Calculated properties

- α-Al₂O₃ (#167), complex of a Si dopant on an Al site and a C dopant on an Al site, charge +1, spin 1/2, about C3 symmetry, nucleus: O with 4 Al at 1.84 to 1.96 Å, 2.57 Å from the atom with the most spin, mean of 3 alike: PBEsol on HSE06 geometries isotropic ¹⁷O hyperfine coupling a -6.38 MHz, axial ¹⁷O hyperfine coupling b (A∥ = a + 2b) -2.78 MHz, quadrupole coupling eQVzz/h of ¹⁷O 2.33 MHz, net spin on the atom (in its Voronoi cell) 0.019 electrons